Computed values

r²SCAN-L predicts that MnAu4Zn3 (space group P4/mmm) (remark: not the ground state) has a N(E) within ~0.4 eV of E_F of 0.313 states/eV per atom, a spin polarization near E_F of -14.88 % and a maximum site-projected spin moment of 4.028 Bohr magnetons.
optB88-vdW predicts that Y substituting for Sr in layered perovskite Sr2RuO4 (space group I4/mmm) (1 in 10) has a N(E) within ~0.4 eV of E_F of 0.468 states/eV per atom.
PBEsol+DMFT gives CoGa4Rh3 (space group P4/mmm, no. 123) a largest long-lived d-shell local moment in the paramagnetic state of 0.357 Bohr magnetons, a max. d-shell μ_inst of 1.424 Bohr magnetons and a quasiparticle mass enhancement factor m*/m_b of 1.409.
HSE06 predicts that a P dopant on a N site (site 1 of 4) in HfN4O6Ti5 (space group Cm, no. 8) (on 1 of 12 sublattice sites) (remark: doubtful: it includes the strain energy of another functional's geometry) has a substitutional energy of 3.02 eV.
HSE06 gives a Fe dopant on an Ir site in IrOTi3 (space group I4/mcm, no. 140) (on 1 of 8 sublattice sites) a N(E) within ~0.4 eV of E_F of 0.426 states/eV per atom.
vdW-DF-cx predicts that Sb substituting for Sn in SnSiTe3 (space group P-1) (1 in 6) (remark: doubtful: it includes the strain energy of another functional's geometry) has a substitutional energy of 0.65 eV.
BEEF-vdW predicts that Sc substituting for Ta (site 3 of 3) in Ta5W3 (space group P4/mmm) (1 in 20) has a substitutional energy of 1.21 eV.
WC gives a (010)-oriented CdCu2In2Se5 surface (space group Cm, no. 8) (thickness t = 6.2 Å) (remark: doubtful: it includes the strain energy of another functional's geometry) a surface energy γ of 0.56 J/m^2.
optPBE-vdW predicts that AgAu2SrZn2 (space group P-3m1, no. 164) has a N(E) within ~0.2 eV of E_F of 0.392 states/eV per atom.
PBEsol predicts that a Pd dopant on a Ni site in Mo3Ni (space group Pm-3n, no. 223) (on 1 of 8 sublattice sites) has a substitutional energy of 0.17 eV.
PBEsol predicts that a (100)-oriented As4Cd2SiSn surface (space group I-4, no. 82) (thickness t = 14.9 Å) has a surface energy γ of 0.67 J/m^2.
r2SCAN gives a Cl dopant on an O site (site 1 of 2) in CoNaNi2O6 (space group C2/m, no. 12) (on 1 of 30 sublattice sites) (remark: doubtful: the cell isn't fully relaxed) a substitutional energy of 1.17 eV.